First-principles data

We ran Ziman's formula (on r²SCAN's electron-phonon coupling, with PBEsol's spin-orbit correction) on TlCu₄S₃ in P4/mmm, tetragonal and found that its phonon-limited TCR at room temperature (r2SCAN, including any SOC correction) is 0.351 % per K.
We ran Ziman's formula (on r²SCAN's electron-phonon coupling, with PBEsol's spin-orbit correction) on HfCu₄Be in R3m, rhombohedral and found that its phonon-limited TCR at room temperature (r2SCAN, including any SOC correction) is 0.386 % per K.
We ran Ziman's formula (on r²SCAN's electron-phonon coupling, with PBEsol's spin-orbit correction) on B2 TaW and found that its phonon-limited TCR at room temperature (r2SCAN, including any SOC correction) is 0.362 % per K.
We ran Ziman's formula (on r²SCAN's electron-phonon coupling, with PBEsol's spin-orbit correction) on NiHf₂N₂ in I4/mmm, tetragonal and found that its phonon-limited TCR at room temperature (r2SCAN, including any SOC correction) is 0.408 % per K.
We ran Ziman's formula (on r²SCAN's electron-phonon coupling, with PBEsol's spin-orbit correction) on NaCl-type protactinium nitride and found that its phonon-limited TCR at room temperature (r2SCAN, including any SOC correction) is 0.410 % per K.
When Ca₂SnGe₂ in P4/mbm, tetragonal is calculated with Ziman's formula (on r²SCAN's electron-phonon coupling, with PBEsol's spin-orbit correction), the phonon-limited TCR at room temperature (r2SCAN, including any SOC correction) is 0.349 % per K.
When ScMg₂Sn in P4/mmm, tetragonal is calculated with Ziman's formula (on r²SCAN's electron-phonon coupling, with PBEsol's spin-orbit correction), the phonon-limited TCR at room temperature (r2SCAN, including any SOC correction) is 0.370 % per K.
When PaPdGa5 in P4/mmm is calculated with Ziman's formula (on r²SCAN's electron-phonon coupling, with PBEsol's spin-orbit correction), the phonon-limited TCR at room temperature (r2SCAN, including any SOC correction) is 0.351 % per K.